At the HSE06 hybrid DFT level, Hf2Ni8AgHg in Pmn21 (2 + 2 superlattice) shows a calculated band gap Eg of 0.00 eV.

At the HSE06 hybrid DFT level, TiNb in Pmmn shows a DOS near EF (about ±0.4 eV) of 1.252 states/eV per atom.

At the WC level, NbSiC₂ in Pmc2₁ shows a DOS near EF (about ±0.4 eV) of 0.375 states/eV per atom.

According to DFT (PBEsol), Cs2AuCuTe2 in C2/m has a bulk modulus B0 of 13 GPa.

At the HSE06 hybrid DFT level, CaCo2Ga2 in Fddd shows a mean atomic volume of 17.0 Å3/atom.

According to r2SCAN meta-GGA, a free-standing 2D crystal of Mn₂SSe₂ has a net magnetization of 1.60 μ_B/atom.

At the r2SCAN+D3(BJ) level, AuF₂ in Immm shows a DOS near EF (about ±0.4 eV) of 0.305 states/eV per atom.

According to r2SCAN meta-GGA, Hf₄ZrTiN₂ in Cmmm (1 + 1 superlattice) has a mean atomic volume of 17.1 Å3/atom.

According to PET-OMat-S (machine-learned potential), Sr₂LiAgIn₄Sn₂ in Aem2 (2 + 2 superlattice) has an E_f of -0.38 eV per atom.

According to WC, Co₃Pt in Pmmn has a net magnetization of 1.37 μ_B/atom.

According to r2SCAN meta-GGA, CsRbZn₂SbP in P3̄m1 (2 + 2 superlattice) has a mean atomic volume of 31.4 Å3/atom.

According to HSE12, a free-standing 2D crystal of LaFI₂ (two layers, turned 180°, I over F) has a CBM depth below vacuum of 3.25 eV.

According to MACE-MPA-0 (machine-learned potential), NiAuSn₄ in P4/mmm has an E_f of -0.14 eV per atom.

According to DFT (PBEsol), LaZnAlGaGe in P4mm (1 + 1 superlattice) has an E_f of -0.48 eV per atom.

According to SevenNet-0 (machine-learned potential), Y₅C in R3̄m has an E_f of -0.17 eV per atom.

According to DFT (PBEsol), TbYCuInC in Pmmm (3 + 3 superlattice) has an avg. distance from Tb to its 2 NNs of 2.457 angstrom.